DFT results

## N_O-F complex near the a-SiO2/a-InGaZnO4 interface, 1.3 Å into the amorphous InGaZnO4 from interface 1
r²SCAN results
remark: one site in one model; includes a wider rearrangement of the stack; an unsure charge correction; its depth differs with its charge; not checked against measurements
energy released on binding a free F atom, with the defect in charge state +6 both before and after: 5.81 eV
energy released on binding a free F atom, with the defect in charge state +4 both before and after: 4.89 eV
energy released on binding a free F atom, with the defect in charge state +3 both before and after: 4.44 eV
energy released on binding a free F atom, with the defect in charge state +2 both before and after: 4.82 eV
energy released on binding a free F atom, with the defect in charge state +1 both before and after: 4.52 eV

## oxygen vacancy with incorporated fluorine near the interface between amorphous HfO2 and the amorphous Al2O3 beneath it, 1.9 Å into the amorphous Al2O3 from interface 1
r²SCAN results
remark: one site in one model; a lower structure may be missing; not checked against measurements
energy released on binding a free F atom, with the Fermi level at the valence-band maximum of amorphous HfO2: 3.96 eV
binding energy of F relative to a free F atom (positive if bound), Fermi level at midgap of amorphous HfO2: 6.18 eV

## a Si dangling bond (backed by three O) with added F near the interface of SiO2 on Si(001) under 1.5% biaxial tension, 3.6 Å into the amorphous SiO2 from interface 2
r²SCAN results
remark: one site in one model; the site was built around H, so may be tight; a lower structure may be missing; not checked against measurements
energy released on binding a free F atom, with the defect in charge state 0 both before and after: 7.04 eV
binding energy relative to an isolated F atom with the Fermi level at the Si valence band maximum (positive = bound): 7.04 eV
E_b vs. free F atom (E_F at Si midgap, positive if bound): 7.04 eV
binding energy relative to an isolated F atom with the Fermi level at the Si conduction band minimum (positive = bound): 7.04 eV

## interfacial N dangling bond backed by three Ga, with F added, in SiO2 on the polar faces of Al0.25Ga0.75N, 1.1 Å into the Al0.25Ga0.75N from interface 2, the N face, (000-1), of Al0.25Ga0.75N against SiO2
HISS results
remark: one site in one model; the site was built around H, so may be tight; a lower structure may be missing; a nearby site is lower; a lower state of another sort isn't counted; not checked against measurements
energy released on binding a free F atom, with the defect in charge state 0 both before and after: 1.32 eV

## nitrogen vacancy with an added fluorine atom near the interface of Si3N4 deposited on the polar faces of GaN, 5.1 Å into the amorphous Si3N4 from interface 1, the Ga face, (0001), of GaN against Si3N4
HSE06 results
remark: one site in one model; includes a wider rearrangement of the stack; the carrier is trapped on other atoms nearby; not checked against measurements
energy released on binding a free F atom, with the defect in charge state +2 both before and after: 5.09 eV

## V_As+F near the interface of Al2O3 and In-terminated InAs(001), 2.0 Å into the InAs from interface 1, the upper cation-terminated (001) face of InAs against Al2O3
r²SCAN results
remark: one site in one model; includes a wider rearrangement of the stack; the defect moves or rebonds away from this site; not checked against measurements
energy released on binding a free F atom, with the defect in charge state 0 both before and after: 4.56 eV

## O vacancy with added F near the interface of Hf0.5Zr0.5O2/SiO2 on Si(001), 0.1 Å into the amorphous Hf0.5Zr0.5O2 from interface 2, the first interface of SiO2 with Hf0.5Zr0.5O2
HISS results
remark: one site in one model; not checked against measurements
binding energy relative to an isolated F atom with the Fermi level at the Si conduction band minimum (positive = bound): 5.46 eV

## F added to a regular C-C bond near the SiO2/4H-SiC polar-face interface (model 4), 1.1 Å into the 4H-SiC from interface 1, the Si face, (0001), of 4H-SiC against SiO2
r²SCAN results
remark: one site in one model; the passivant doesn't stay bonded at the defect; the defect moves or rebonds away from this site; not checked against measurements
energy released on binding a free F atom, with the defect in charge state 0 both before and after: 2.02 eV
F binding energy E_b (vs. free atom, positive = bound, E_F at the 4H-SiC VBM): 3.20 eV

## O vacancy with added F near the interface of SiO2 on relaxed Si0.5Ge0.5(001), 0.0 Å into the amorphous SiO2 from interface 1
r²SCAN results
remark: one site in one model; its depth differs with its charge; not checked against measurements
energy released on binding a free F atom, with the defect in charge state 0 both before and after: 3.92 eV
energy released on binding a free F atom, with the defect in charge state -1 both before and after: 6.71 eV
binding energy relative to an isolated F atom with the Fermi level at midgap of Si0.5Ge0.5 (positive = bound): 3.92 eV
energy released on binding a free F atom with the Fermi level at the bottom of the Si0.5Ge0.5 conduction band: 4.21 eV